DFT-PBEsol run on Pb₇Se₄Te₃ [Cm] finished: lattice constant a = 7.644 Å, lattice constant b = 4.419 Å, lattice constant c = 25.38 Å
DFT-r2SCAN run on Ba₂TiRuO₆ [Cmmm], La dopant on a Ba site, 1/6 substitution finished: lattice constant a = 7.971 Å, lattice constant b = 7.971 Å, lattice constant c = 3.991 Å, mean distance from the doped site to its 12 nearest neighbours = 2.741 Å, change in volume per atom = -0.853 %
DFT-HSE06 run on delafossite copper(I) gallium oxide, Al dopant on a Ga site, 25% Al substitution finished: lattice constant a = 2.954 Å, lattice constant c = 17.12 Å, mean distance from the doped site to its 6 nearest neighbours = 1.928 Å, change in volume per atom = -2.374 %
DFT-HSE06 run on wolframite-type ScTaO4 [P2/c], Al substituting for Ta, 1 in 4 finished: lattice constant a = 4.758 Å, lattice constant b = 5.671 Å, lattice constant c = 5.096 Å, mean distance from the doped site to its 6 nearest neighbours = 1.911 Å, change in volume per atom = -1.398 %
DFT-r2SCAN run on MgZn₂WO₆ [R3], Cu dopant on a Zn site (3-fold site), 1/8 substitution finished: lattice constant a = 5.157 Å, lattice constant c = 13.83 Å, mean distance from the doped site to its 3 nearest neighbours = 1.975 Å, change in volume per atom = -0.241 %
DFT-r2SCAN run on Ti₂TaW₂N₅ [P3m1], P dopant on a N site (next to 3 Ta and 3 Ti), 1/20 substitution finished: lattice constant a = 2.917 Å, lattice constant c = 14.10 Å, mean distance from the doped site to its 6 nearest neighbours = 2.315 Å, change in volume per atom = 2.675 %
r2SCAN+D3(BJ) run on Sb₂Se₂Te [R3̄m], I dopant on a Te site, 1/7 substitution finished: lattice constant a = 4.146 Å, lattice constant c = 29.55 Å, mean distance from the doped site to its 6 nearest neighbours = 3.311 Å, change in volume per atom = 1.782 %
DFT-r2SCAN run on Ca3BPO3 [P63/mmc] finished: lattice constant a = 5.052 Å, lattice constant c = 11.87 Å
DFT-r2SCAN run on Mg₂Ag₅Cu [Pbam] finished: lattice constant a = 5.673 Å, lattice constant b = 11.32 Å, lattice constant c = 4.163 Å
DFT-r2SCAN run on wolframite-type nickel(II) molybdate [P2/c], Te dopant on a Mo site, 1/4 substitution (remark: not the ground state) finished: lattice constant a = 4.579 Å, lattice constant b = 5.640 Å, lattice constant c = 4.903 Å, mean distance from the doped site to its 6 nearest neighbours = 1.942 Å, change in volume per atom = 0.634 %
DFT-PBEsol run on HfSnSi₂O₈ [Cmmm] finished: lattice constant a = 6.337 Å, lattice constant b = 6.471 Å, lattice constant c = 5.878 Å
DFT-PBEsol run on diiron silicide (Fe₂Si) [P3̄m1], Al dopant on a Fe site (next to 3 Fe and 5 Si), 1/24 substitution finished: lattice constant a = 3.896 Å, lattice constant c = 4.813 Å, mean distance from the doped site to its 8 nearest neighbours = 2.475 Å, change in volume per atom = 1.432 %